Calculated properties

compound	space group	case	theory	remark	result
aqueous conversion of [Ti(C3H6NO2)(OH)3(H2O)] (distorted octahedral, singlet, ligand bound by 1 amine N and 1 carboxyl O) to [Ti(C3H6NO2)(OH)3] (trigonal bipyramidal, singlet, ligand bound by 1 amine N and 1 carboxyl O)	-	balanced by liquid water; ligand, in any protonation state: L-alaninate	PBE0-D3(BJ)/SMD//B3LYP-D4 with no outer waters	not checked against measurements	standard Gibbs energy change at 25 °C 1.4 kJ/mol
the gas-phase protolysis GaF3 + CH3OH → Ga(CH3O)F2 + HF	-	-	ωB97X-D3(BJ)	-	newly formed Ga–O bond distance in product 1 1.75 angstrom; MBO of the newly formed Ga–O bond in product 1 1.18; Hirshfeld charge of Ga in the first product 0.77 e; H–F internuclear separation for the new bond in the second-listed product 0.93 angstrom; BO_Mayer(H–F) of the new bond in product 2 0.97
amorphous In-Ga-Zn oxide (In:Ga:Zn = 1:1:4)	-	O atom (bonded to 2 In and 1 Zn; 2.86 Å from the defect) at an O vacancy (charge 0; the missing O was bonded to 1 In, 1 Ga and 2 Zn; nearest metals Ga at 1.6 Å, Zn at 1.7 Å, In at 2.4 Å, Zn at 2.6 Å and Zn at 3.3 Å)	HSE06 on r2SCAN geometries	such values missed their lab check; a learned potential made the glass	C_Q(¹⁷O) 5.51 MHz
hydroxylated α-Al2O3(0001), with 15.3 bridging OH per nm²	-	reaction O-H* + SiH3(NSi2H6) → O-SiH3* + disilazane (first ligand exchange), 1.37 nm² cell	r2SCAN+rVV10	-	ZPE shift of the forward reaction barrier, from the adsorbed state -0.11 eV; zero-point correction to ETS, with the separated reactants as the zero of energy -0.10 eV; zero-point vibrational energy (ZPVE) correction to the adsorption energy of the reactant before it reacts 0.01 eV; ZPE contribution to the overall reaction energy, with reactants and products both at infinite separation 0.01 eV
cyclo[CH(SiH2)CHCHCHCH]* → cyclo[CH(SiH)CHCHCHCH]* + H* on Si-terminated RhSi(011) (MnP type, b < a < c)	-	-	rev-vdW-DF2	not checked against measurements	surface reaction energy ΔE, each adsorbate in its own cell 0.13 eV
amorphous InGaZnO_x (In/Ga/Zn molar ratio 2/1/1)	-	In atom (bonded to 5 O; 3.49 Å from the defect) at interstitial H (charge +1; as a hydroxyl; nearest metals In at 2.7 Å, In at 2.7 Å, In at 2.8 Å, In at 3.2 Å and Ga at 3.4 Å)	HSE06 on r2SCAN geometries	such values missed their lab check, which had only other elements; a learned potential made the glass	¹¹⁵In quadrupolar coupling constant C_Q -72 MHz
Pt	Fm-3m	Zr on Pt's site at the intrinsic stacking fault on (111)	RPBE on r2SCAN geometries	not checked against measurements	ΔE_seg (site adjacent to the fault plane, nearest position, negative = segregation favored) -0.136 eV
gaseous RuO(OH)2⁻	-	doublet, anion of: dihydroxooxoruthenium	PBE0-D3(BJ)//ωB97X-D3(BJ)	-	electronic energy of the quartet relative to the doublet 0.53 eV
Si(001)-(2×1) with all other surface sites capped by H	-	reaction SiH2* → Si* + H2(g) (elimination from an adsorbed fragment; the group's H leaves with one of its own H atoms) bridging the two atoms of one dimer (Si and Si), 2.36 nm² cell	HSE06-D3(BJ)//r2SCAN+rVV10	not checked against measurements	E_rxn to fully separated products 1.76 eV; ΔE_rxn (adsorbed products, before desorption) 1.70 eV; E_des of the gaseous product 0.06 eV
otherwise H-terminated 4H-SiC(000-1) with bilayer steps	-	reaction C2H5* → H* + C2H4(g) (β-hydride elimination; the group's β H atom goes to the Si atom that bore the alkyl) at two neighbouring atoms of a step's edge (Si-C2H5 and Si-H), 2.62 nm² cell	r2SCAN+rVV10	-	R(H-Si) in the transition-state geometry, new bond 1.63 angstrom; TS bond length of the C–H bond that is cleaved 1.35 angstrom; transition-state interatomic distance of the Si–C bond broken in the reaction, smaller of two values 2.33 angstrom; R(Si-C) in the transition-state geometry, longer of the two bonds broken 2.33 angstrom; lower bound on the TS imaginary frequency 713 1/cm
rutile MgF2	P4_2/mnm, No. 136	scandium dopant on a magnesium site (Sc(Mg))	r2SCAN with HSE06 band edges	this method missed its lab check	maximum stable charge state 1 e; minimum stable charge state 0.00 e
gas-phase reaction SiEt2 → SiEt + Et	-	-	ωB97M-V//PBE0-D3(BJ)	-	bond dissociation enthalpy at 298 K 299.4 kJ/mol; reaction Gibbs free energy at 298 K and 1 bar 244 kJ/mol; reaction Gibbs free energy at 500 K and 1 bar 206 kJ/mol; reaction Gibbs free energy at 700 K and 1 bar 167 kJ/mol